[optB88-vdW//r2SCAN+rVV10] amorphous HfO2 surface bearing 6.7 OH groups per nm², tetrakis(dimethylamido)hafnium adsorbed on a full inhibitor layer of octylphosphonic acid (bound by OctPO3H2 + OH* → PC8H17O3* + H* + H2O; 5.0 per nm²), in-plane cell area 1.19 nm² (remark: not checked against measurements; one patch of a glass that a learned potential made; the reference layer relaxed to a lower form): non-dissociative adsorption energy (negative if bound) = -0.83 eV
[transition-state theory on optB88-vdW//r2SCAN+rVV10] clean W(110), MoCl5 adsorbed on a full inhibitor layer of FC6H4NH2 (bound by FC6H4NH2 → C6H5NF* + ½ H2; 2.7 per nm²), supercell area 1.48 nm², p_gas = 10 Pa (remark: not checked against measurements; each molecule is taken to wait as the bound ion; it binds more strongly between the inhibitors; the adsorbed precursor is ionized, so this holds only at about one per cell; with estimated vibrations): log10(equilibrium coverage) of the molecularly adsorbed species at 400 °C, as a fraction of sites and with reactions neglected = -1.4
[transition-state theory on rev-vdW-DF2//r2SCAN+rVV10] (OH + H)/Si(100)-(2×1) (1 OH and 1 H per dimer, all OH on the same side of the row), reaction O-H* + MoCl5 → O-MoCl4* + HCl at a full inhibitor layer of (dimethylamino)trimethylsilane (bound by SiMe3(NMe2) + H* → SiC3H9* + C2H7N; 3.4 per nm²), less one molecule per cell,, supercell area 1.18 nm², p_gas = 10 Pa (remark: not checked against measurements; an electron may have moved between the precursor and the surface; its electronic state is in doubt; with estimated vibrations): base-10 logarithm of the per-site net rate in s⁻¹ at 250 °C, assuming no competing reactions = -4.9, base-10 logarithm of the per-site net rate in s⁻¹ at 400 °C, assuming no competing reactions = -4.2, base-10 logarithm of the per-site net rate in s⁻¹ at 550 °C, assuming no competing reactions = -3.6
[r2SCAN+rVV10] bare Cu(111), (ethylcyclopentadienyl)(pyrrolyl)ruthenium adsorbed on a full inhibitor layer of aniline (bound by aniline → C6H6N* + ½ H2; 5.4 per nm²), less one molecule per cell,, 1.48 nm² cell: d_min(Ru_molecule–H_inhibitor) = 3.11 angstrom, vertical position of the precursor's Ru atom relative to the topmost non-hydrogen atom of the unperturbed layer, positive above = 3.4 angstrom, q_Bader of the adsorbed molecule = 0.01 e
[rev-vdW-DF2//r2SCAN+rVV10] (0001)-oriented hexagonal La2O3 with a hydroxyl-terminated surface carrying 10.0 OH sites per nm², MoO2Cl2 adsorbed on a full inhibitor layer of aniline (bound by aniline + OH* → C6H6N* + H2O; 3.3 per nm²), less one molecule per cell,, in-plane cell area 1.20 nm² (remark: not checked against measurements; includes a rearrangement of the surface; the slab has a lower form; the surface has many forms, and lower ones may exist): non-dissociative adsorption energy (negative if bound) = -1.36 eV
[r2SCAN+rVV10] a-SiO2 in the dried state (surface concentration of free OH: 1.4/nm²) with Si sites that are strained and exposed, reaction Ru(EtCp)2 → RuC14H17* + H* (Ru(EtCp)2 = bis(ethylcyclopentadienyl)ruthenium) at a full inhibitor layer of aniline (bound by aniline → C6H6N* + H*; 1.4 per nm²), less one molecule per cell,, in-plane cell area 1.45 nm² (remark: not checked against measurements; an unconfirmed saddle; crowded by its periodic images; one patch of a glass that a learned potential made; the slab has a lower form): reaction barrier from the adsorbed state = 0.66 eV
[transition-state theory on optB88-vdW//r2SCAN+rVV10] clean Mo(110), reaction Mo(CO)6 → Mo(CO)5* + CO* at a full inhibitor layer of (dimethylamino)dimethyl(octyl)silane (bound by SiMe2(nOct)(NMe2) → SiC12H28N* + ½ H2; 2.6 per nm²), supercell area 1.54 nm², p_gas = 10 Pa (remark: not checked against measurements; from a constrained structure, not a true saddle; other bonds change too; the final products' energy is unknown; the inhibitors move aside, over an unknown barrier; the top may be a constrained point on the way into the layer; with estimated vibrations): base-10 logarithm of the per-site net rate in s⁻¹ at 150 °C, assuming no competing reactions = -37.8, base-10 logarithm of the per-site net rate in s⁻¹ at 250 °C, assuming no competing reactions = -31.2, base-10 logarithm of the per-site net rate in s⁻¹ at 350 °C, assuming no competing reactions = -26.7
[transition-state theory on r2SCAN+rVV10] bare Ru(0001), reaction Ru(EtCp)2 → C14H17Ru* + H* (by C-H scission; Ru(EtCp)2 = bis(ethylcyclopentadienyl)ruthenium) at a full inhibitor layer of FC6H4NH2 (bound by FC6H4NH2 → C6H5NF* + ½ H2; 2.5 per nm²), less one molecule per cell,, 1.57 nm² cell, gas at 10 Pa (remark: not checked against measurements; assumes that the H is carried off; with estimated vibrations): base-10 logarithm of the per-site net rate in s⁻¹ at 150 °C, assuming no competing reactions = 4.2, base-10 logarithm of the per-site net rate in s⁻¹ at 250 °C, assuming no competing reactions = 4.1, base-10 logarithm of the per-site net rate in s⁻¹ at 350 °C, assuming no competing reactions = 3.9
[transition-state theory on rev-vdW-DF2//r2SCAN+rVV10] amorphous Al2O3 with 7.2 OH per nm², reaction MoCl5 → MoCl4* + Cl* at a full inhibitor layer of octylphosphonic acid (bound by OctPO3H2 → OctPO3H2*; 4.5 per nm²), 1.11 nm² cell, gas at 10 Pa (remark: not checked against measurements; from a constrained structure, not a true saddle; one patch of a glass that a learned potential made; the reference layer relaxed to a lower form; the slab has a lower form; with estimated vibrations): lg(k/s⁻¹) for the reaction starting from the adsorbed state, 400 °C = -27.1
[transition-state theory on ωB97M-V//r2SCAN+rVV10] β-phase Si3N4 (0001) facet with areal densities [Cl] = 6.0 nm⁻² and [NH] = 6.0 nm⁻², reaction Cl* + Hf(NMe2)4 → NMe2* + HfCl(NMe2)3 (Hf(NMe2)4 = tetrakis(dimethylamido)hafnium), supercell area 1.50 nm², p_gas = 10 Pa (remark: r2SCAN+rVV10 missed its lab check on sticking probabilities): Arrhenius activation energy of the surface reaction starting from the adsorbed state at 250 °C = 1.99 eV, lg(k/s⁻¹) for the reaction starting from the adsorbed state, 250 °C = -10.5, log10(k_rev/s⁻¹) at 250 °C = -18.0, log10 of the reactive uptake coefficient at 250 °C = -24.0
[transition-state theory on r2SCAN+rVV10] a-MoO3 with 4.1 OH/nm² (Mo native oxide model), reaction Ru(EtCp)(NC4H4) → C11H12NRu* + H* (by C-H scission; Ru(EtCp)(NC4H4) = (ethylcyclopentadienyl)(pyrrolyl)ruthenium), supercell area 1.46 nm², p_gas = 10 Pa (remark: this method missed its lab check on sticking probabilities; an upper limit; from a constrained structure, not a true saddle; its electronic state is in doubt; one patch of a glass that a learned potential made; with estimated vibrations): base-10 logarithm of the per-site net rate in s⁻¹ at 150 °C, assuming no competing reactions = -20.6, base-10 logarithm of the per-site net rate in s⁻¹ at 250 °C, assuming no competing reactions = -15.5, base-10 logarithm of the per-site net rate in s⁻¹ at 350 °C, assuming no competing reactions = -13.2, base-10 logarithm of the per-site net rate in s⁻¹ at 450 °C, assuming no competing reactions = -11.6
[optB88-vdW//r2SCAN+rVV10] bare TiN(100) slab, reaction [C2H5S]* + MoCl5 → Cl* + [C2H5S]MoCl4* at a full inhibitor layer of diethyl disulfide (bound by Et2S2 → 2 C2H5S*; 2.8 per nm²), in-plane cell area 1.78 nm² (remark: not checked against measurements; the top may be a constrained point on the way into the layer): ΔE_TS (vs. separated reactants) = -0.82 eV
[transition-state theory on optB88-vdW//r2SCAN+rVV10] amorphous Si2N2O (1.7 NH2/nm², 3.4 OH/nm², 3.4 NH/nm²), reaction Mo(PhEt)2 → Mo(PhEt)* + PhEt (Mo(PhEt)2 = bis(ethylbenzene)molybdenum), supercell area 1.18 nm², p_gas = 10 Pa (remark: r2SCAN+rVV10 missed its lab check on sticking probabilities; a lower path may exist; a spin crossing wasn't calculated; a structure isn't fully relaxed; crowded by its periodic images; its edge-sharing tetrahedra may be unusually reactive; one patch of a glass that a learned potential made; the products lie above the transition state; the saddle may be that of another motion; the slab has a lower form; with estimated vibrations): lg(k/s⁻¹) for the reaction starting from the adsorbed state, 250 °C = -14.3
[optB88-vdW//r2SCAN+rVV10] model Ru native oxide: disordered RuO2 overlayer on Ru(0001), 3.8 OH per nm², H2 adsorbed on a full inhibitor layer of butanethiol (bound by BuSH + OH* → C4H9S* + H2O; 3.8 per nm²), in-plane cell area 1.57 nm² (remark: r2SCAN+rVV10 missed its lab check on layers' densities and losses; a structure isn't fully relaxed; its electronic state is in doubt; one patch of a glass that a learned potential made): non-dissociative adsorption energy (negative if bound) = -0.23 eV
[r2SCAN+rVV10] wurtzite CoO(0001) with 5.7 bridging OH per nm² (a model of cobalt's native oxide), MoO2Cl2 adsorbed on a full inhibitor layer of acetylacetone (enol) (bound by Hacac + OH* → C5H7O2* + H2O; 2.8 per nm²), 1.40 nm² cell: d(O_ads–Co_surf), shortest = 1.97 angstrom, d(Mo_ads–O_surf), shortest = 1.80 angstrom, vertical position of the precursor's Mo atom relative to the topmost non-hydrogen atom of the unperturbed layer, positive above = -1.7 angstrom, q_Bader of the adsorbed molecule = -0.65 e
[r2SCAN+rVV10] clean Co(0001), H2 adsorbed on a full inhibitor layer of acetylacetone (enol) (bound by Hacac → C5H7O2* + ½ H2; 2.7 per nm²), in-plane cell area 1.47 nm² (remark: this method missed its lab check on layers' densities and losses): non-dissociative adsorption energy (negative if bound) = -0.09 eV